[PBEsol] uncovered (0001) face of ruthenium, band of the antisymmetric Si-C stretch of CH3 bonded to Ru and Si (one mode per cell) at the reacting site after the step SiHMe3 → SiMe3* + H*, computational cell 1.0 nm² in area (remark: not checked against measurements; the product may have lower forms): out-of-plane IR intensity per cell = 0.0 km/mol
[rev-vdW-DF2] (0001) surface of β-Si3N4 bearing 6.0 NH2 and 6.0 NH per square nanometer, band of the Ru-N stretch of NH bonded to Ru and Si (mixed with the skeletal bend at Si bonded to four N; one mode per cell) at the reacting site after the step N-H* + Ru(EtCp)(dmpd) → N-Ru(EtCp)* + Hdmpd (dmpd = 2,4-dimethylpentadienyl), computational cell 1.5 nm² in area (remark: not checked against measurements; the product may have lower forms; less sure, as it couples to atoms that were held): out-of-plane IR intensity per cell = 5.8 km/mol
[r2SCAN+rVV10] α-cristobalite SiO2(101) with a single-silanol density of 4.9 nm⁻², band of the O-H stretch of weakly hydrogen-bonded OH bonded to Si (one mode per cell) at the reacting site before the step O-MoCl4* + SiH4 → O-MoHCl3* + SiH3Cl (earlier: MoCl5 binds at O-H and loses Cl as HCl), computational cell 1.6 nm² in area (remark: not checked against measurements): out-of-plane IR intensity per cell = 150 km/mol
[PBEsol] amine-functionalized monoclinic HfO2(001) (3.8 bridging NH2 per nm², 3.8 bridging OH per nm²), band of the twist of NH2 bonded to two Hf (mixed with the wag of NH2 bonded to two Hf; one mode per cell) at the reacting site after the step N-H* + HfCl4 → N-HfCl3* + HCl, computational cell 1.1 nm² in area (remark: not checked against measurements; the product may have lower forms; rough, from few k-points): IR intensity per cell summed over both in-plane directions = 2.9 km/mol
[rev-vdW-DF2] (2×1)-reconstructed Si(001) with all other surface sites left bare, band of the Sn-H stretch of SnH bonded to three Si (one mode per cell) at the reacting site before the step H* + H* → H2(g) (at the two atoms of one dimer (Si-H and Sn-H)), computational cell 2.4 nm² in area (remark: not checked against measurements): out-of-plane IR intensity per cell = 38 km/mol
[PBEsol] (0001)-oriented SiC (4H polytype) with one OH bonded to each uppermost silicon atom, band of the O-H stretch of hydrogen-bonded OH bonded to Si (11 modes per cell) at the reacting site before the step O-H* + HfCl4 → O-HfCl3* + HCl, computational cell 1.0 nm² in area (remark: not checked against measurements; an idealized termination): out-of-plane IR intensity per cell = 100 km/mol
[PBEsol] uncovered (111) face of rhodium, band of the antisymmetric deformation of CH3 bonded to two Rh (mixed with the umbrella of CH3 bonded to two Rh; the higher in wavenumber of 2 such; one mode per cell) at the reacting site after the step AlMe3 → AlMe2* + Me*, computational cell 1.0 nm² in area (remark: not checked against measurements; the product may have lower forms): out-of-plane IR intensity per cell = 0.8 km/mol
[PBEsol] hydroxylated α-Al2O3(0001) with a bridging OH density of 15.3 nm⁻², band of the Al-O stretch of OH bonded to two Al and Hf (one mode per cell) at the reacting site before the step O-H* + O-Hf(OH)3* → (O)2Hf(OH)2* + H2O (earlier: HfCl4 binds at O-H and loses Cl as HCl, then H2O replaces the grafted group's Cl with OH, releasing HCl (three times)), computational cell 1.4 nm² in area (remark: not checked against measurements; less sure, as it couples to atoms that were held): out-of-plane IR intensity per cell = 18 km/mol
[rev-vdW-DF2] bare wurtzite ZnO(10-10), band of the Mo-O stretch of O bonded to Mo and Zn (one mode per cell) at the reacting site after the step MoO2Cl2 → MoO2Cl* + Cl*, computational cell 1.3 nm² in area (remark: not checked against measurements; the product may have lower forms): out-of-plane IR intensity per cell = 1.3 km/mol
[PBEsol] amorphous InGaZnO4 with 6.9 OH/nm², band of the antisymmetric deformation of CH3 bonded to Si (4 modes per cell) at the reacting site before the step O-H* + O-SiMe2(NMe2)* → (O)2SiMe2* + HNMe2 (earlier: SiMe2(NMe2)2 binds at O-H and loses NMe2 as HNMe2), computational cell 1.2 nm² in area (remark: not checked against measurements; one small patch, and a learned potential made the glass): out-of-plane IR intensity per cell = 0.0 km/mol
[PBEsol] fluorinated β-Ga2O3(010), with 2.9 terminal F and 8.7 bridging F per nm², band of the antisymmetric Ga-F stretch of F bonded to two Ga (4 modes per cell), 1.4 nm² cell (remark: not checked against measurements; rough, from few k-points): IR intensity per cell summed over both in-plane directions = 420 km/mol
[r2SCAN+rVV10] Si0.5Ge0.5(100) with OH on the Si atom and H on the Ge atom of every dimer, alternating sides along the row, band of the skeletal bend at Si bonded to three C and O (mixed with the motion of the slab's own bonds; one mode per cell) at the reacting site after the step O-H* + SiMe3(NMe2) → O-SiMe3* + HNMe2, computational cell 1.2 nm² in area (remark: not checked against measurements; one random arrangement of the alloy; the product may have lower forms): out-of-plane IR intensity per cell = 3.0 km/mol
[PBEsol] saturated AlN(10-10) with one Al–OH bond per topmost Al and one N–H bond per topmost N, band of the rock of CH3 bonded to N (the highest in wavenumber of 3 such; 3 modes per cell) at the reacting site after the step O-H* + Hf(NMe2)4 → O-Hf(NMe2)3* + HNMe2, computational cell 0.9 nm² in area (remark: not checked against measurements; the product may have lower forms; rough, from few k-points): IR intensity per cell summed over both in-plane directions = 190 km/mol
[PBEsol] uncovered (111) face of iridium, band of the antisymmetric Pt-C stretch of CH3 bonded to Pt (one mode per cell) at the reacting site after the step Pt(MeCp)Me3 → Pt(MeCp)Me2* + Me*, computational cell 1.0 nm² in area (remark: not checked against measurements; other bonds also changed, which the equation doesn't show; the product may have lower forms): out-of-plane IR intensity per cell = 0.3 km/mol
[r2SCAN+rVV10] uncovered (110) face of molybdenum, band of the antisymmetric stretch of H bonded to Mo and Si (mixed with the symmetric stretch of H bonded to Mo and Si; 2 modes per cell) at the reacting site after the step SiH4 → SiH3* + H*, computational cell 1.1 nm² in area (remark: not checked against measurements; the product may have lower forms): out-of-plane IR intensity per cell = 3.0 km/mol
[rev-vdW-DF2] clean InAs(110), band of the rock of CH3 bonded to Si (the highest in wavenumber of 3 such; 3 modes per cell) at the reacting site after the step SiMe3(NMe2) → SiMe3* + NMe2*, computational cell 1.6 nm² in area (remark: not checked against measurements; the product may have lower forms): out-of-plane IR intensity per cell = 44 km/mol